Computed values

1. tetragonal Ti3MoGa2 (P4/mmm, No. 123), (110) face, 9.0 Å film: r2SCAN surface energy γ 1.97 J/m²
2. orthorhombic BaSnS3 (Pnma, No. 62), (010) face, 3.9 Å film: LDA (remark: doubtful: it includes the strain energy of another functional's geometry) surface energy γ 0.46 J/m²